Crystal	System	Functional	Remark	Free-surface segregation energy from a substitutional site in bulk TiSi2 (negative if bound) (antisite atom on the TiSi2 fracture surface) [eV]
Si substituting for Ti at the metastable form of the coincidence interface of C54 TiSi2(001) with N-terminated TiN(111)	a single antisite atom per 1.38 nm², 7:19 in-plane cell ratio, misoriented by 4.2°, TiN strained -3.1%/-3.6%, shortest axis taken as a and longest as c	DFT (r2SCAN)	not checked against measurements; an idealized interface, with no sites tried inside the TiN; the clean interface may be only metastable; the fracture surfaces are metastable; the host has moments that may be an artifact; the conductor would break within itself first	-4.43